Al2SeS in P-3m1, no. 164 by PET-OMAD-S+D3(BJ) (machine-learned potential) → lowest zone-center optical phonon frequency (negative if imaginary) 30.24 cm-1
PdPtTe4O10 in P-1 by rVV10 → lowest zone-center optical phonon frequency (negative if imaginary) 66.49 cm-1
InAlO3 in R32, no. 155 by PBE → lowest zone-center optical phonon frequency (negative if imaginary) 142.8 cm-1, mean high-frequency relative permittivity 4.165, long-wavelength refractive index n_∞ averaged over polarisation directions 2.041, double refraction (n_e − n_o) -0.076
In4PAs2Sb in Amm2, no. 38 by PET-OMat-S (machine-learned potential) → lowest zone-center optical phonon frequency (negative if imaginary) 31.40 cm-1
Fe2Co3Pt3 in P4mm by PET-OMat-S (machine-learned potential) → lowest zone-center optical phonon frequency (negative if imaginary) 94.04 cm-1
MgSiO3 in R3c, -2.4% uniaxial strain along [1-100] by r2SCAN → lowest zone-center optical phonon frequency (negative if imaginary) 289.0 cm-1
GaTe, freestanding sheet by SCAN → lowest zone-center optical phonon frequency (negative if imaginary) 45.93 cm-1
tetragonal ZrO2 by CHGNet 0.3.0 (machine-learned potential) → lowest zone-center optical phonon frequency (negative if imaginary) -78.69 cm-1
TiSn3S8 in R-3m, no. 166 by PET-OMat-S (machine-learned potential) → lowest zone-center optical phonon frequency (negative if imaginary) 35.59 cm-1
NbRuSb in F-43m, on the lattice of NbCoSb by r2SCAN → lowest zone-center optical phonon frequency (negative if imaginary) 231.0 cm-1
SnGeSi2O8 in P2/m by MACE-MPA-0+D3(BJ) (machine-learned potential) → lowest zone-center optical phonon frequency (negative if imaginary) 154.5 cm-1
CuPt-ordered In2PAs by PET-OMAD-S+D3(BJ) (machine-learned potential) → lowest zone-center optical phonon frequency (negative if imaginary) 44.03 cm-1
wurtzite ZnS in P6_3mc, no. 186, +0.8% axial strain in the [11-20] direction by LDA → lowest zone-center optical phonon frequency (negative if imaginary) 60.45 cm-1
WSSe, freestanding sheet by MACE-MPA-0 (machine-learned potential) → lowest zone-center optical phonon frequency (negative if imaginary) 94.14 cm-1
MgSn3 in P6_3/mmc, no. 194 by PBE → lowest zone-center optical phonon frequency (negative if imaginary) 24.64 cm-1
pyrite-type RuS2 in Pa-3 by PET-OMat-S (machine-learned potential) → lowest zone-center optical phonon frequency (negative if imaginary) 153.8 cm-1